With a test of r2SCAN's magnetic order (no splitting calculated), we obtain for TlCr3V2S8 in Cm, No. 8 an average altermagnetic splitting ⟨ΔE⟩ from HSE06 of 0.000 eV.